| crystal | space group | system | method | remark | result | experiment |
|---|---|---|---|---|---|---|
| B2NP | No. 35 | pressure: 1 GPa | PBE+D3(BJ) | - | hole mass (harmonic mean over directions) 0.442 m_e | - |
| Na2Bi2S3Te | No. 8 | +1.6% [100] uniaxial strain, lateral dimensions fixed | PBE | - | hole mass (harmonic mean over directions) 0.728 m_e; energy relative to the unstrained cell 0.776 meV/atom; uniaxial stress, positive in tension 0.708 GPa | - |
| La2YAl3O9 | No. 123 | (001) biaxial strain, ε∥ = +1.5%, ε⊥ = 0 | PBEsol | doubtful | hole mass (harmonic mean over directions) 0.909 m_e | - |
| Sr3HfTi2O9 | P4/mmm | at 4 GPa | r2SCAN | doubtful | hole mass (harmonic mean over directions) 1.270 m_e | - |
| ZB gallium(III) arsenide | - | - | LAK | - | hole mass (harmonic mean over directions) 0.127 m_e | hole mass 0.45 m_e (zincblende) |
| BaCaZr2O6 | Amm2 | - | PBEsol | doubtful | hole mass (harmonic mean over directions) 1.830 m_e | - |
| Na3SbS3 | R3c | at 4 GPa | GLLB-SC | - | hole mass (harmonic mean over directions) 0.752 m_e | - |
| Sr2AlBiO6 | No. 225 | pressure: 3 GPa | r2SCAN+D3(BJ) | doubtful | hole mass (harmonic mean over directions) 0.986 m_e | - |
| Sr2BrI3 | No. 156 | - | BLYP+D3 | - | hole mass (harmonic mean over directions) 0.748 m_e | - |
| Hf4S7Se | No. 156 | (0001) biaxial strain, ε∥ = -2.25%, ε⊥ = 0 | PBE+D3(BJ) | - | hole mass (harmonic mean over directions) 0.312 m_e; energy relative to the unstrained cell 12.07 meV/atom; mean in-plane stress, positive in tension -4.084 GPa | - |
| PbFe2TiO6 | No. 146 | - | PBEsol | doubtful | hole mass (harmonic mean over directions) 3.958 m_e | - |
| BaTaSbO6 | F-43m | on the lattice of SrTaSbO6 | PBEsol | doubtful | hole mass (harmonic mean over directions) 1.408 m_e | - |
| PbGeSi4N8 | No. 6 | - | GFN1-xTB (tight binding) | - | hole mass (harmonic mean over directions) 1.599 m_e | - |
| CdSnO3 | C2/m | -2.4% biaxial strain in the (001) plane | PBEsol | doubtful | hole mass (harmonic mean over directions) 3.617 m_e | - |
| HfZrS4 | No. 10 | - | PBEsol | - | hole mass (harmonic mean over directions) 0.618 m_e | - |
| MgPbSSe | No. 160 | -0.8% biaxial strain parallel to (11-20) | LDA | - | hole mass (harmonic mean over directions) 0.256 m_e; energy relative to the unstrained cell 1.064 meV/atom; mean in-plane stress, positive in tension -0.963 GPa | - |
| zirconium titanate (ZrTiO4) | No. 141 | (100) biaxial strain, ε∥ = +1.5%, ε⊥ = 0 | PBE | - | hole mass (harmonic mean over directions) 3.040 m_e; energy relative to the unstrained cell 7.040 meV/atom; mean in-plane stress, positive in tension 6.022 GPa | - |
| In2ClI | No. 123 | - | PBE | - | hole mass (harmonic mean over directions) 0.253 m_e; shear modulus (Hill average) 5.90 GPa; Young's modulus (Hill average) 15.72 GPa; elastic constant C11 23.99 GPa; elastic constant C12 16.42 GPa | - |
| YSi2NbO8 | I-4m2 | - | PBEsol | - | hole mass (harmonic mean over directions) 2.425 m_e | - |
| Tl6NbAsSe8 | No. 215 | -2% biaxial strain parallel to (001) | PBE | - | hole mass (harmonic mean over directions) 0.901 m_e; energy relative to the unstrained cell 3.312 meV/atom; mean in-plane stress, positive in tension -0.804 GPa | - |
| RbCuTiN2 | P-4m2 | +3% uniaxial strain along [100], other dimensions held | r2SCAN | - | hole mass (harmonic mean over directions) 1.254 m_e; energy relative to the unstrained cell 7.965 meV/atom; uniaxial stress, positive in tension 5.205 GPa | - |
| Y6ScAlN8 | P2/m | - | LAK | - | hole mass (harmonic mean over directions) 0.410 m_e | - |
| Si3GeO8 | No. 47 | - | PBEsol | - | hole mass (harmonic mean over directions) 1.247 m_e | - |
| GeSe2 | Ibam | on the lattice of SiSe2 | LDA | - | hole mass (harmonic mean over directions) 1.468 m_e | - |